First-principles data

r2SCAN+rVV10 gives the (100) surface plane of triclinic Br2F8LiMo2NaO2 [P-1] a surface energy of 0.22 J/m2.
DFT-r2SCAN predicts that the (110) surface plane of cubic In3S4Si [I-43m] (remark: perhaps lowered by a distortion) has a surface energy of 0.04 J/m2.
r2SCAN+rVV10 gives the (310) surface plane of orthorhombic Ag2S2SeSi [Cmc21] (remark: perhaps lowered by a distortion) a surface energy of 0.43 J/m2.
DFT-r2SCAN predicts that the (111) surface of Ti3W [Fm-3m] has a surface energy of 2.24 J/m2.
r2SCAN+rVV10 predicts that the (001) surface of Cu2Al2Te3Se [C2] has a surface energy of 0.57 J/m2.
DFT-r2SCAN predicts that the (012) surface plane of triclinic Al10F36MgNiTl2 [P-1] (remark: may be polar) has a surface energy of 0.83 J/m2.
DFT-r2SCAN gives the (110) surface plane of cubic intermetallic RuAl3 [Pm-3m] a surface energy of 1.28 J/m2.
DFT-r2SCAN predicts that the (10-14) surface plane of trigonal zinc nickel titanium oxide (Zn2NiTi3O9) [P-3] has a surface energy of 0.97 J/m2.
DFT-r2SCAN predicts that the (11-26) surface plane of rhombohedral titanium oxide (Ti3O) [R-3c] has a surface energy of 2.27 J/m2.
r2SCAN+rVV10 predicts that the (110) surface plane of orthorhombic STe2Th [Cmcm] has a surface energy of 0.24 J/m2.
DFT-r2SCAN predicts that the (100) surface plane of cubic barium scandium iridium oxide (Ba2ScIrO6) [Fm-3m] has a surface energy of 1.27 J/m2.
DFT-r2SCAN predicts that the (111) surface plane of monoclinic magnesium vanadium nitride (MgVN2) [P2/c] has a surface energy of 1.12 J/m2.
DFT-r2SCAN predicts that the (0001) surface plane of rhombohedral B4CLuTi2 [R-3m] has a surface energy of 3.27 J/m2.
DFT-r2SCAN predicts that the (211) surface plane of cubic barium magnesium tantalum oxide (Ba2MgTaO6) [Fm-3m] has a surface energy of 0.99 J/m2.
DFT-r2SCAN predicts that the (010) surface plane of orthorhombic intermetallic V2Mn5Co2Ga3 [Immm] has a surface energy of 1.88 J/m2.
r2SCAN+rVV10 gives the (131) surface plane of orthorhombic rubidium copper selenide (Rb3Cu5Se5) [C2221] a surface energy of 0.31 J/m2.
DFT-r2SCAN gives the (10-14) surface of Pt5Al2O4 [R3m] a surface energy of 1.73 J/m2.
DFT-r2SCAN gives the (111) surface plane of tetragonal intermetallic TiTa5Re4 [P4/mmm] a surface energy of 3.32 J/m2.
DFT-r2SCAN gives the (100) surface of Si11As4 [C2/m] a surface energy of 0.92 J/m2.
DFT-PBEsol predicts that the (10-12) surface plane of hexagonal zirconium niobium carbide (Zr2NbC3) [P63/mmc] has a surface energy of 2.62 J/m2.
DFT-r2SCAN gives the (3-11) surface of Mg5ZnSn6Sb12 [P1] a surface energy of 0.50 J/m2.
r2SCAN+rVV10 gives the (210) surface plane of orthorhombic As4Ga2MgSi [Pmn21] a surface energy of 0.74 J/m2.
DFT-r2SCAN gives the (100) surface plane of antiperovskite AlNTi3 a surface energy of 1.80 J/m2.
r2SCAN+D4 predicts that the (103) surface of SeCl2 [P212121] has a surface energy of 0.12 J/m2.
r2SCAN+rVV10 gives the (201) surface plane of monoclinic strontium aluminum phosphide (Sr3Al2P4) [C2/c] a surface energy of 0.85 J/m2.
DFT-r2SCAN predicts that the (11-20) surface of NbGe2 [P6222] has a surface energy of 1.62 J/m2.
r2SCAN+rVV10 predicts that the (010) surface plane of monoclinic potassium bismuth oxide (KBiO2) [C2/c] has a surface energy of 0.33 J/m2.
DFT-r2SCAN predicts that the (101) surface plane of orthorhombic intermetallic MnRuSn [Pnma] has a surface energy of 1.27 J/m2.
DFT-r2SCAN predicts that the (111) surface plane of tetragonal BaO7Si2Ti [P4bm] (remark: may be polar) has a surface energy of 1.21 J/m2.
r2SCAN+rVV10 gives the (10-10) surface plane of 4H-AsGa a surface energy of 0.93 J/m2. Experimentally, AsGa (F-43m) has a surface energy of 0.76 J/m² (single crystal, (110) face, double cantilever beam).
r2SCAN+D4 gives the (001) surface plane of monoclinic ISbTe [C2/m] a surface energy of 0.20 J/m2.
DFT-r2SCAN predicts that the (110) surface of V2MnFe6Al3 [Immm] (remark: may be polar) has a surface energy of 2.61 J/m2.